Simulation summary

At the PBE+D3(BJ) level, ordered Na0.5Li0.5Te0.25Se0.75 (P3m1) (pressure: 1.5 GPa) shows a theoretical band gap of 0.00 eV.
At the PBE level, MnCuZnAl (P4mm) shows a magnetic moment of 0.63 μB per atom.
At the PBEsol level, Ru2PdNi2Si10 (R3m) shows a formation energy of -0.39 eV per atom.
At the rSCAN level, BaAl2HfO6 (P4/mmm) (remark: doubtful: it includes the strain energy of another functional's geometry) shows a formation energy of -3.21 eV per atom.